| formula | space group | functional | remark | result |
|---|---|---|---|---|
| Ge2SnSe2Te | Imm2 | PET-OMat-S (machine-learned potential) | - | ΔHf -0.23 eV/atom |
| Pb2HfGeSi2N8 | Cm | MACE-MPA-0 (machine-learned potential) | - | lowest q = 0 optical phonon frequency ν_opt (minus sign if imaginary) -146.8 1/cm |
| Ni6PtRuSi8 | Pm, #6 | vdW-DF-cx | doubtful: it includes the strain energy of another functional's geometry | ΔHf -0.54 eV/atom |
| Ru2Ta4N3 | C2/m, #12 | MACE-MPA-0 (machine-learned potential) | - | ΔHf -0.63 eV/atom |